Within r²SCAN, EuBe<sub>2</sub>P<sub>2</sub> (space group P-3m1, #164) is found to have a mean interband ε″ (800–2500 nm) of 6.4.